{"compound": "amorphous indium zinc oxide with an atomic In:Zn ratio of 5:1", "system": "In atom (bonded to 5 O at 2.10 to 2.17 Å), defect-free, quenched sample 6", "method": "r²SCAN with semicore states", "remark": "such values missed their lab check, which had only other elements; a learned potential made the glass", "quadrupole coupling C_Q of ¹¹⁵In [MHz]": 316}
{"compound": "an SnS-type monolayer of PbGeSSe (Ge and S above, Pb and Se below)", "system": "relaxed from a polar start", "method": "r²SCAN", "remark": "not checked against measurements", "effective charge of a metal atom over its polar displacement [e]": 4.0}
{"compound": "germanium (111), monolayer hydrogen-terminated (one H per top Ge atom), after 2.4 H per nm² are replaced by bromine", "system": "reaction H(surface) + HBr(g) → Br(surface) + H2(g), 1.25 nm² cell", "method": "HSE06//r²SCAN+rVV10", "remark": "r2SCAN+rVV10 missed its lab check on metals", "mean reaction energy (from zero up to this coverage) [eV]": -0.70, "mean reaction energy (from 0.8 per nm² up to this coverage) [eV]": -0.69}
{"compound": "originally adsorbate-free Si(100) with buckled dimer rows in p(2×2) order, with 0.8 S nm⁻² added by adsorption", "system": "removal of one surface atom as SiS(g), 1.18 nm² cell", "method": "r²SCAN+rVV10", "remark": "not checked against measurements; an upper bound", "removal energy (at the easiest site found, with any ligands taken from the surface) [eV]": 4.84}
{"compound": "third intermediate in the aqueous cleavage of the B-N bond of B(NH2)2-NHB(NH2)2 (a cluster model of boron nitride) by water (helped by H3PO4)", "system": "3 further explicit waters, etchant at 1 mol/L, associative path; at this point: adduct", "method": "ωB97M-V/SMD//B3LYP-D4", "B-N Wiberg bond order (bond to the leaving group)": 0.69, "intrinsic atomic orbital charge on the central B [e]": 0.83, "intrinsic atomic orbital charge on the leaving N [e]": -0.72, "B-O Wiberg bond order (new bond)": 0.93}
{"compound": "amorphous SiO2 bearing 4.1 OH groups per square nanometer", "system": "surface O atom (bonded to Si, and to Si of the adsorbate; 0.4 Å below the adsorbate-free surface's top heavy atom) beside the adsorbed product of the step O-Si(OMe)3* + H2O → O-Si(OH)(OMe)2* + MeOH (earlier: Si(OMe)4 binds at O-H and loses OMe as MeOH), coverage 0.69 per nm²", "method": "r²SCAN on r²SCAN+rVV10 geometries", "remark": "one small patch, and a learned potential made the glass; the surface is metastable, as it has a lower form; the product may have lower forms", "Bader charge of O (ground state) [e]": -1.62, "Bader charge of O (with the core hole, counting its charge) [e]": -0.90}
{"compound": "amorphous In-Zn oxide (In:Zn = 1:3)", "system": "O atom (bonded to 1 In and 3 Zn; 3.30 Å from the defect) at interstitial H (charge -1; as a hydroxyl; nearest metals In at 2.6 Å, Zn at 2.7 Å, In at 2.7 Å, Zn at 2.9 Å and Zn at 2.9 Å)", "method": "HSE06 on r²SCAN geometries", "remark": "such values missed their lab check; a learned potential made the glass; it may ionize in a larger cell; metals trap two of the electrons, and in HSE06 such forms are almost never as stable as charge +1; includes a lasting rearrangement of the glass", "quadrupole coupling C_Q of ¹⁷O [MHz]": 3.64}
{"compound": "perovskite-structured PbTiO3", "system": "(110) film at +2% biaxial strain, space group P1, pseudocubic axes a ≤ b", "method": "PBEsol on r²SCAN+rVV10 geometries", "remark": "not checked against measurements", "mean Born effective charge of O along a [e]": -3.27, "mean Born effective charge of O along b [e]": -2.92, "mean Born effective charge of O along c [e]": -3.04}
{"compound": "hydroxylated MgO(111), with 13.1 bridging OH per nm²", "system": "reaction O-H* + ZnEt2 → O-ZnEt* + C2H6 (first ligand exchange), 0.91 nm² cell", "method": "rev-vdW-DF2//r²SCAN+rVV10", "remark": "r2SCAN+rVV10 missed its lab check on barriers", "activation barrier (from the adsorbed state) [eV]": 0.75, "transition-state energy (relative to the separated reactants) [eV]": 0.24, "reverse barrier (from the adsorbed products) [eV]": 1.67, "overall barrier (largest rise from any state to a later one, desorption included) [eV]": 0.75}
{"compound": "SiH3Cl(ads) on NbSi2(10-12) (Si-term., 7.8 CH3/nm² preadsorbed)", "system": "1.53 nm² cell", "method": "rev-vdW-DF2", "remark": "the surface itself rearranges; the layer rearranges into a higher form than its reference, and a lower one may exist; may include a further rebuilding of the surface", "net Bader charge on the adsorbate [e]": -0.66, "work function change on adsorption [eV]": 0.29, "highest harmonic wavenumber of the adsorbate [cm-1]": 2153}
{"compound": "V2N (divanadium nitride)", "space_group": "P-31m", "system": "Rh interstitial migration", "method": "r²SCAN", "Bader charge of Rh (at the transition state) [e]": -0.80, "magnetic moment of Rh (at the transition state) [μB]": 0, "relaxation volume (at the transition state) [Å³]": 15.6, "shortest Rh-V distance (at the transition state) [Å]": 2.09, "shortest Rh-N distance (at the transition state) [Å]": 2.47}
{"compound": "aqueous Ge-O scission with the HF/H3O⁺ pair as the etchant (Ge(OH)-OGeOH cluster for GeO)", "system": "3 further explicit waters, etchant at 1 mol/L, its parts already together, associative path", "method": "ωB97M-V/SMD//B3LYP-D4", "remark": "this method missed its lab check; no saddle was found, so a constrained structure stands in for it", "Gibbs energy of the first transition state relative to the separated reactants (Ge-O forms, 25 °C) [kJ/mol]": 15.3}
{"compound": "short-circuited RhAl(001)/Zn0.67Mg0.33O(0001)/RhAl(001) capacitor with a wurtzite film and Rh-terminated electrodes", "system": "8 cation planes thick, ordered alloy with zigzag chains of the rarer cation, CsCl-type RhAl strained to fit the film, abrupt single-domain model, planes counted from the interface that the polarization points away from", "method": "r²SCAN+rVV10", "remark": "not checked against measurements; the electrode is strained by up to 5.8%", "out-of-plane polar cation-anion offset in cation plane 1 [Å]": 0.56, "out-of-plane polar cation-anion offset in cation plane 2 [Å]": 0.61, "out-of-plane polar cation-anion offset in cation plane 3 [Å]": 0.61, "out-of-plane polar cation-anion offset in cation plane 4 [Å]": 0.61, "out-of-plane polar cation-anion offset in cation plane 5 [Å]": 0.61, "out-of-plane polar cation-anion offset in cation plane 6 [Å]": 0.61}
{"compound": "bare Mo(110)", "system": "band of the C-O stretch of O bonded to C and two Mo (the higher in wavenumber of 2 such; one mode per cell) at the reacting site after the step W(CO)6 → W(CO)5* + CO*, 1.1 nm² cell", "method": "r²SCAN+rVV10", "remark": "not checked against measurements; the product may have lower forms", "infrared intensity (per cell, field normal to the surface) [km/mol]": 15}
{"compound": "dissociation of adsorbed SiH(CH3)3 to adsorbed Si(CH3)3 and H on Ir(111) with 3.1 preadsorbed acetylacetonate ligands per nm²", "system": "1.61 nm² cell, acac: acetylacetonate", "method": "r²SCAN+rVV10//rev-vdW-DF2", "remark": "the same calculation in rev-vdW-DF2 missed its lab check on clean surfaces' barriers; the layer has a lower arrangement that the search missed; the barrier may be too high, as the path starts above the reactants' lowest state; the layer rearranges into a higher form than its reference, and a lower one may exist; the search may have missed a lower arrangement of the layer", "activation barrier from the adsorbed reactant [eV]": 0.76, "energy of the transition state relative to the gas-phase reactant [eV]": 0.37}
{"compound": "monoclinic ZrO2", "space_group": "P21/c", "system": "interstitial Mo", "method": "HSE06", "remark": "a lower state may be missing; less sure for a partly filled d or f shell; a charge may not be stable; the host's gap may be too narrow; this method missed its lab check", "transition level above valence band (0/-1) [eV]": 5.01, "transition level below conduction band (0/-1) [eV]": 0.28}